Calculated properties

1. Cd₄Zn₂S₅Te (space group P1, triclinic), Sb dopant on a S site (site 5 of 5), 1 out of 10: r²SCAN+D4 (remark: doubtful) total spin magnetic moment of the cell 0.333 Bohr magnetons, highest spin magnetic moment among all atomic sites 0.079 Bohr magnetons
2. Hf₂CrN₃ (space group P-3m1, trigonal), Co dopant on a Cr site, 1 out of 8: HSE06 hybrid DFT total spin magnetic moment of the cell 18.2 Bohr magnetons, highest spin magnetic moment among all atomic sites 2.408 Bohr magnetons
3. Ba₂TiRuO₆ (space group P4/mmm, tetragonal), neutral O vacancy (next to 2 Ru), supercell size: 40 atoms: HSEsol total spin magnetic moment of the cell 8 Bohr magnetons, highest spin magnetic moment among all atomic sites 1.397 Bohr magnetons
4. Cs2AgAuCl2Br4 (space group I4/mmm), S substituting for Cl, 1 in 8: r2SCAN meta-GGA total spin magnetic moment of the cell 1 Bohr magnetons, highest spin magnetic moment among all atomic sites 0.631 Bohr magnetons
5. antiferrodistortive strontium titanate, Lu dopant on a Ti site, 1 out of 8: TPSSh (remark: doubtful) total spin magnetic moment of the cell 0.999 Bohr magnetons
6. hexagonal La2O3 (space group P-3m1), H substituting for O (4-fold site), 1 in 27: DFT (PBEsol) (remark: doubtful) total spin magnetic moment of the cell 0.218 Bohr magnetons, highest spin magnetic moment among all atomic sites 0.006 Bohr magnetons
7. Rb₂Ag₂HfS₄ (space group C222, orthorhombic), Sr dopant on a Rb site, 1 out of 8: DFT-LDA (remark: doubtful) total spin magnetic moment of the cell 0.000 Bohr magnetons, highest spin magnetic moment among all atomic sites 0.000 Bohr magnetons
8. US₂O₉ (space group P-1, triclinic), N dopant on an O site (site 2 of 9), with 5.56% nitrogen: DFT (PBEsol) total spin magnetic moment of the cell 1 Bohr magnetons